Simulation summary

Crystal	Symmetry	Functional	E_f [eV per atom]
Ba(SCN)2	I4cm, No. 108	DFT-r2SCAN	-0.52
Ag3O	P-31m	DFT-r2SCAN	-0.12
ScTa3	Fm-3m, No. 225	DFT-r2SCAN	0.23
CaNb2O3(PO4)2	C2/c, No. 15	DFT-r2SCAN	-2.85
L12 LuPt3	Pm-3m, No. 221	DFT-r2SCAN	-1.12
CaNi2Zn2	I4/mmm, No. 139	DFT-PBEsol	-0.19
Hg2O	P-1	rVV10	-0.24
Zr2RhIrBi2	I-42d, No. 122	r2SCAN+rVV10	-0.81